{"compound": "LiScNiGe", "space_group": "F-43m", "system": "on the lattice of LiScNiSi", "method": "WC", "calculated VBM–CBM gap [eV]": 0.8}
{"compound": "β-As2Te3", "system": "under uniaxial strain of -4.5% in the [0001] direction", "method": "HISS", "calculated minimum direct band gap [eV]": 0.369, "observed": "unstrained As2Te3 (monoclinic, C2/m): band gap = 1.0 eV (0 K)"}
{"compound": "Sr3Ti2HfO9", "space_group": "No. 164", "method": "GGA-PBEsol", "G_Hill [GPa]": 108.0, "VRH-averaged elastic modulus E [GPa]": 269.6, "single-crystal elastic constant C11 [GPa]": 319.2, "single-crystal elastic constant C12 [GPa]": 107.1, "single-crystal elastic constant C13 [GPa]": 113.3}
{"compound": "CaMgSe2", "space_group": "No. 63", "method": "LDA", "enthalpy of formation [eV atom⁻¹]": -1.6}